First-principles data

With HSE06, we obtain for the Ni interstitial in α-GaN (charge +2, spin 1, about C3v symmetry, nucleus: N with 4 Ga at 1.99 to 2.01 Å and 1 Ni at 2.32 Å, 2.32 Å from the atom with the most spin, mean of 3 alike) an isotropic ¹⁴N hyperfine coupling a of 8.84 MHz, an axial ¹⁴N hyperfine coupling b (A∥ = a + 2b) of 2.10 MHz, a quadrupole coupling eQVzz/h of ¹⁴N of -0.81 MHz, a field-gradient asymmetry η of 0.40, a net spin on the atom (in its Voronoi cell) of 0.067 electrons and a net s spin on the atom (in its PAW sphere) of 0.007 electrons.
With r²SCAN-D4//ωB97X-D3(BJ), we obtain for gaseous MoCl(CO) (name: carbonylchloromolybdenum) (remark: not checked against measurements) a vertical ionization energy of 8.68 eV, an adiabatic ionization energy of 8.16 eV, an adiabatic electron affinity of 1.48 eV and an anion vertical detachment energy of 1.75 eV.
With r²SCAN+rVV10, we obtain for hydroxylated α-Al2O3(0001), with 15.3 bridging OH per nm², after replacing 0.7 OH per nm² by Cl (1.37 nm² cell) a highest occupied level of the slab (relative to vacuum) of -6.13 eV and a lowest unoccupied level of the slab (relative to vacuum) of -0.77 eV.
With r²SCAN with HSE06 band edges + a polaron self-interaction correction, we obtain for La on Zr's site in HfZrO4 (Cmmm) (in the growth that favours it most, with chemical potentials relative to the elements of -8.08 eV for La and -9.04 eV for Zr) (remark: the host itself is unstable; the chemical potentials are unsure; not checked against measurements) a formation energy with Fermi level at valence band top (charge 0) of 3.14 eV.
Calculations on V_O with added H near the a-Al2O3/a-In3GaZn2O8 interface (z = 0.4 Å into amorphous Al2O3, with z = 0 at interface 1) with HSE06 (remark: one site in one model) yield a net spin moment (charge state +1) of 0.00 μB, a length of the H atom's shortest bond, to Al (charge state +1) of 1.64 Å and an intrinsic atomic orbital (IAO) charge of the H atom (charge state +1) of -0.27 e.
Calculations on the etch step (*O)3SiF + H2S(g) → (*O)2SiF(SH) + *OH (H2S breaking the Si-O back bond) on α-cristobalite SiO2(101) with 4.9 single silanols per nm² (1.63 nm² cell) with transition-state theory on RPBE//r²SCAN+rVV10 (remark: r2SCAN+rVV10 missed its lab check on barriers) yield a log10 of the rate of crossing the barrier in s⁻¹ (from the gas at 1 Torr, per free site, 25 °C) of -28.8, a log10 of the rate of crossing the barrier in s⁻¹ (from the gas at 1 Torr, per free site, 250 °C) of -15.7, a log10 of the rate of crossing the barrier in s⁻¹ (from the gas at 1 Torr, per free site, 600 °C) of -8.5 and a log10 of the rate constant of crossing the barrier in s⁻¹ (from the adsorbed state, 25 °C) of -21.0.
With LDA, we obtain for gallium-doped AlN, rocksalt phase, doping level 33.3% of cation sites (relaxed lattice parameters and positions (zero stress), one Al32Ga16N48 SQS, no configurational averaging) (remark: the same calculation in r2SCAN+rVV10 missed its lab check) an energy relative to the wurtzite phase of 462.0 meV per formula unit.
Calculations on Co(CO)3(NO)(ads) → Co(CO)2(NO)(ads) + CO(ads) on CoSi2(111) (Si termination, Si precoverage 16.1 nm⁻²) (1.12 nm² of surface per periodic cell) with rev-vdW-DF2 (remark: this method missed its lab check on clean surfaces' barriers) yield an activation barrier from the adsorbed reactant of 1.12 eV, a reverse activation barrier from the separately adsorbed products of 0.49 eV and an energy of the transition state relative to the gas-phase reactant of 0.34 eV.
With r²SCAN ΔSCF on HSE06 geometries, we obtain for a Si atom (bonded to 1 H at 1.63 Å, 1 O at 1.64 Å and 2 Si at 2.35 Å; bonded to the added H; 2.8 Å into the Si from the interface) at a regular Si-Si bond with added H (charge +1; 1.9 Å into the Si from the interface) in a stack of SiO2 on Si(001) (model 2) (remark: atoms' shifts narrowly missed their lab check; one small model of the interface; the frozen core made Si's shifts 12% too large in test molecules) a core-level Si 2p binding-energy shift (relative to the mean line inside the Si without the defect) of 2.15 eV.
With HSE06 on r²SCAN+rVV10 geometries, we obtain for tetragonal (P42/nmc) ZrO2 with Al on 6.25% of the cation sites and compensating vacancies on 1.56% of the O sites (clamped to the polar phase's (001) plane at +1% biaxial strain, in its own lowest orientation, one quasi-random Zr30Al2O63 cell) (remark: not checked against measurements; the tetragonal cell is distorted, and is tetragonal only on average) a theoretical band gap (counting any defect levels) of 5.3 eV.
With r²SCAN-D4//ωB97X-D3(BJ), we obtain for the gas-phase dissociative electron attachment e⁻ + SiH3(iBu) → SiH2(iBu)⁻ + H (remark: not checked against measurements) a thermochemical threshold energy at 0 K of 2.61 eV.
With RPBE//r²SCAN+rVV10, we obtain for the reaction Y(NH3)* + NH3(g) → Y(NH3)2* at a top Y atom (originally bonded to 8 F) on (010) YF3 (simulation cell with a 1.66 nm² cross-section parallel to the surface) (remark: not checked against measurements; a state may be metastable) a reaction energy of the ligand's uptake of 0.67 eV.